According to r2SCAN with independent particles and HSE06's gap, La3YO6 (R-3) (gap: HSE06, wavelength: 589, thickness: 500) has a polarization-dependent absorption edge shift of 0.25 eV, an optical absorption coefficient α at 589 nm of 0.00 per μm, a theoretical maximum solar cell efficiency for a film 500 nm thick of 0.0 %, an independent-particle electronic dielectric constant of 3.73 and an Abbe coefficient of 39.8.

At the HSE06 level, Hf3SnO8 (P2) shows a calculated energy gap of 5.51 eV.

At the PBEsol level, MgRh6GeAs3 (P-6m2) shows an electrical resistivity at 300 K of 60.4 micro-ohm cm.

According to r2SCAN+U, with HSE06's ε∞, Li5Ni5Sn2O12 (C2) has an ε_s of 13.9.

According to r2SCAN, Rb2HgSnTe4 (I-42m) has a BTE-calculated LTC along the a axis at room temperature using r2SCAN of 0.39 W/(m·K), a component of the lattice thermal conductivity tensor along b at room temperature (DFT-r2SCAN, BTE) of 0.39 W/(m·K), a lattice contribution to the c-axis thermal conductivity at room temperature from Boltzmann transport theory at the r2SCAN level of 0.83 W/(m·K), a cutoff MFP giving half of the total lattice thermal conductivity at room temperature by the BTE with the r2SCAN meta-GGA of 12.9 nm, a κ_L (avg., isotopically pure, 300 K, r2SCAN-BTE) of 0.54 W/(m·K) and a τ_4ph⁻¹/τ_tot⁻¹ for heat-carrying modes (r2SCAN-BTE, T = 300 K) of 13.1 %.

According to Boltzmann equation in r2SCAN+rVV10, with Ag's mass set to 10, AgAlSnSe4 (I-4) (temperature: 300, mass of: Ag, mass: 10.0) has a coherence fraction κ_C/(κ_P + κ_C) at room temperature from r2SCAN BTE calculations with one element's mass modified of 1.95 %, a Γ_4ph/Γ_total of heat-carrying phonons at room temperature (r2SCAN, BTE, mass of one element changed) of 14.9 %, a mean free path Λ_50 at which the normalized cumulative κ_lat reaches 0.5 (r²SCAN BTE, one element's mass modified, T = 300 K) of 64.8 nm, a BTE-calculated LTC along the a axis at room temperature using r2SCAN with one element assigned a different mass of 3.12 W/(m·K), a κ_l,b (300 K, BTE, r2SCAN, mass substitution on one element) of 3.12 W/(m·K) and a c-axis lattice thermal conductivity at room temperature from the Boltzmann transport equation in r2SCAN with the atomic mass of one element altered of 4.14 W/(m·K).

According to r2SCAN, the (101) surface of Hf2Ti3C4 (C2/m) has a vacuum work function of 3.79 eV.

According to optB86b-vdW, Pt3Se4 (R-3m) has a calculated density of 10.65 g/cm3, a decomposition energy ΔE_d (compound minus competing phases) of 11 meV atom⁻¹ and a D(E_F) of 0.34 per eV per atom.